DFT results

When a C atom (in C6H16N, which has no bond to the surface; bonded to 2 H, N and C; one of 3 alike) of reacted NEt3 (turned into C6H16N (with H from the slab, with no bond to the surface)) on TiO2(001) (anatase, hydroxylated, terminal OH at 4.7 nm⁻²) (surface coverage 0.78 nm⁻²) is calculated with PBEsol ΔSCF on r2SCAN+rVV10 geometries (remark: not checked against measurements; the real surface's full reconstruction is left out; other products may be lower), the core-level C 1s binding-energy shift (relative to C bonded to 2 H, N and C in gaseous NEt3) is 1.14 eV.

We ran r2SCAN + T-matrix on a Mg interstitial defect (Mg_i) in zinc-blende BP (F-43m) (charge state +2) (remark: not checked against measurements) and found that its lowest phonon scattering resonance frequency (sharp or broad) from phase-shift analysis is 11 THz.

When an ordered monolayer of the phosphonic acid C12H24F3O3P (R-PO(OH)2 → RPO3H* + ½ H2, R = 12,12,12-trifluorododecyl) on pristine (110) face of RuAl (3.19 molecules/nm², 2 per cell) is calculated with BEEF-vdW on rev-vdW-DF2 geometries (remark: not checked against measurements; r2SCAN+rVV10's magnetism here may be an artefact), the reaction energy per molecule relative to the uncoated surface and gas-phase molecules (negative = favorable) is -2.42 eV and the bare-surface work function Φ_0 is 4.91 eV.

When Ge on Hf's site in HfZrO4 (Pc) (net spin 1 μB at charge +1 and 0 μB at charge 0) is calculated with DD-r2SCAN (remark: the host also self-traps holes; such values missed their lab check), the vertical photoionization energy for hole emission from charge state +1 is 2.60 eV.